DFT results

r2SCAN+SOC predicts that the (110) surface of Nb5Ru3 [P4/mmm] (6.7 Å film) (remark: doubtful: it includes the strain energy of another functional's geometry) has a surface energy per unit area of 2.32 J/m2.

MACE-MPA-0 (machine-learned potential) gives the (100) surface plane of ordered In<sub>0.6</sub>Ga<sub>0.4</sub>As [C2, no. 5] (thickness t = 4.7 Å) a surface energy per unit area of 0.73 J/m2.

DFT-PBEsol gives the (010) surface of RuIrO4 [Cmmm] (6.3 Å film) a surface energy per unit area of 1.46 J/m2.

DFT-PBEsol gives the (101) surface of Ta5Rh4Pt [P4/mmm] (5.6 Å film) a surface energy per unit area of 2.90 J/m2.

HISS gives the (10-10) surface of Cs3Rb2CuSb2 [R-3m] (9.0 Å film) (remark: doubtful: it includes the strain energy of another functional's geometry) a surface energy per unit area of 0.29 J/m2.

r2SCAN+rVV10 predicts that the (001) surface plane of Zr<sub>2</sub>CoSi<sub>2</sub> [C2/m, no. 12] (thickness t = 8.2 Å) has a surface energy per unit area of 2.27 J/m2.

PET-MAD-S 1.6 (machine-learned potential) predicts that the (11-20) surface plane of V<sub>2</sub>SiN<sub>2</sub>S<sub>2</sub> [P-6m2, no. 187] (thickness t = 6.0 Å) has a surface energy per unit area of 1.54 J/m2.

hybrid DFT (HSE06) predicts that the (001) surface of ZrTiN [C2/m] (14.8 Å film) (remark: doubtful: it includes the strain energy of another functional's geometry) has a surface energy per unit area of 1.86 J/m2.

DFT (r2SCAN) predicts that the (010) surface of Al4PAsSb2 [Cm] (6.2 Å film) has a surface energy per unit area of 0.77 J/m2.

DFT (r2SCAN) gives the (010) surface of Cs2PdS2 [Immm] (7.4 Å film) a surface energy per unit area of 0.45 J/m2.

hybrid DFT (HSE06) gives the (110) surface of Hf2MnRh [Fm-3m] (9.0 Å film) (remark: doubtful: it includes the strain energy of another functional's geometry) a surface energy per unit area of 1.66 J/m2.

DFT (LDA) predicts that the (001) surface plane of Pb<sub>2</sub>HgS<sub>3</sub> [C2/m, no. 12] (thickness t = 12.0 Å) (remark: doubtful: it includes the strain energy of another functional's geometry) has a surface energy per unit area of 0.28 J/m2.

DFT (r2SCAN) predicts that the (11-20) surface of CaNbB4 [P6/mmm] (4.6 Å film) has a surface energy per unit area of 2.54 J/m2.

DFT-PBEsol predicts that the (110) surface plane of MoNi<sub>2</sub>Zn [P4/mmm, no. 123] (thickness t = 7.4 Å) has a surface energy per unit area of 2.48 J/m2.

DFT (r2SCAN) gives the (110) surface plane of PdAu<sub>2</sub>Sn<sub>4</sub> [C2/m, no. 12] (thickness t = 11.7 Å) a surface energy per unit area of 0.81 J/m2.

hybrid DFT (HSE06) gives the (10-10) surface plane of Ca<sub>3</sub>Mg<sub>3</sub>In<sub>2</sub>Ga [P-62m, no. 189] (thickness t = 13.7 Å) (remark: doubtful: it includes the strain energy of another functional's geometry) a surface energy per unit area of 0.86 J/m2.